Simulation summary

orthorhombic GaZnAu₆ in Cmmm, #65, +2.25% shear deformation between [010] and [100] by r2SCAN meta-GGA => average nearest-neighbor distance 2.745 Å, shortest Zn–neighbor distance in the first coordination shell 2.699 Å, largest Zn–ligand distance in the first coordination shell 3.073 Å
KNbO3 in Pm-3m, +3% uniaxial strain along [001], other dimensions held by HSE06 hybrid DFT => average nearest-neighbor distance 2.167 Å, shortest K–neighbor distance in the first coordination shell 2.814 Å, largest K–ligand distance in the first coordination shell 2.857 Å
orthorhombic PtIrScCa in Amm2, #38, lattice parameters set to CaLaIrPt values by DFT (PBEsol) => average nearest-neighbor distance 2.768 Å, avg. NN distance at the Sc site (7 neighbors) 2.992 Å
orthorhombic V₃B₄ in Immm, #71, +4.5% shear deformation between [001] and [010] by r2SCAN meta-GGA => average nearest-neighbor distance 1.940 Å, shortest V–neighbor distance in the first coordination shell 2.176 Å, largest V–ligand distance in the first coordination shell 2.395 Å
tetragonal Pt₄CoGe₃ in I4/mmm, #139, lattice parameters set to CoPt₄Cu₃ values by DFT (PBEsol) => average nearest-neighbor distance 2.604 Å, avg. NN distance at the Ge site (12 neighbors) 2.662 Å
tetragonal Cr₅B₃ in I4/mcm, #140, +2.25% shear deformation between [001] and [100] by r2SCAN meta-GGA => average nearest-neighbor distance 2.070 Å, shortest Cr–neighbor distance in the first coordination shell 2.128 Å, largest Cr–ligand distance in the first coordination shell 2.273 Å
tetragonal MnCs₃O₄ in I4̄2m, #121, lattice parameters set to Cs₃ReO₄ values by HSE06 hybrid DFT => average nearest-neighbor distance 2.209 Å, avg. NN distance at the Mn site (4 neighbors) 1.690 Å
monoclinic W₂GeSn₃ in Cm, #8, +6.75% shear deformation between [010] and [001] by r2SCAN meta-GGA => average nearest-neighbor distance 2.731 Å, shortest Ge–neighbor distance in the first coordination shell 2.654 Å, largest Ge–ligand distance in the first coordination shell 3.064 Å
tetragonal Cu₂NiCo₃ in P4mm, #99, under biaxial strain of +1% in the (001) plane, other dimensions fixed by DFT (PBEsol) => average nearest-neighbor distance 2.445 Å, shortest Cu–neighbor distance in the first coordination shell 2.483 Å, largest Cu–ligand distance in the first coordination shell 2.552 Å
hexagonal Ga₂AgMg₆ in P6̄2m, #189, lattice parameters set to Mg₆CuGa₂ values by r2SCAN meta-GGA => average nearest-neighbor distance 2.810 Å, avg. NN distance at the Ag site (11 neighbors) 2.889 Å
tetragonal ZrAg₂MgSe₄ in I4̄, #82, under biaxial strain of +3.6% in the (001) plane, other dimensions fixed by HSE06 hybrid DFT => average nearest-neighbor distance 2.626 Å, shortest Zr–neighbor distance in the first coordination shell 2.564 Å, largest Zr–ligand distance in the first coordination shell 2.564 Å
tetragonal Tl₂SeCl₄Br₂ in I4/mmm, #139, under biaxial strain of +3% in the (001) plane, other dimensions fixed by HSE06 hybrid DFT => average nearest-neighbor distance 2.723 Å, shortest Se–neighbor distance in the first coordination shell 2.399 Å, largest Se–ligand distance in the first coordination shell 2.564 Å
Sn2Pt2S3Se5 in Pm, on the lattice of Ti2Pt2S3Se5 by r2SCAN+rVV10 => average nearest-neighbor distance 2.509 Å, avg. NN distance at the Sn site (6 neighbors) 2.621 Å
cubic Cr₇Ge in Pm3̄, #200, under biaxial strain of -2% in the (111) plane by r2SCAN meta-GGA (remark: doubtful) => average nearest-neighbor distance 2.289 Å, shortest Cr–neighbor distance in the first coordination shell 2.222 Å
RuGaO3 in R-3, on the lattice of RuAlO3 by DFT (PBEsol) => average nearest-neighbor distance 1.898 Å, avg. NN distance at the Ga site (6 neighbors) 1.959 Å
cubic Tl₇Pt₃ in Im3̄m, #229, lattice parameters set to Pt₃In₇ values by r2SCAN meta-GGA => average nearest-neighbor distance 2.798 Å, first-shell ⟨d⟩ at the Tl site 2.899 Å